DFT results

B3LYP-D4/C-PCM with no outer waters predicts that aqueous [Co(C6H5O7)(H2O)3] (octahedral, singlet, ligand bound by 1 alcohol O and 2 carboxyl O, protonated at carboxyl O; ligand, in any protonation state: citrate) has a bond length from Co to the ligand's alcohol O of 1.842 Å, a shortest Co–ligand bond distance among the carboxyl O donors of 1.869 Å, a length of the longest cobalt–carboxyl oxygen bond of 1.874 Å, a min. Co–water bond length of 1.965 Å and a max. cobalt–water bond length r(Co–Ow) of 1.985 Å.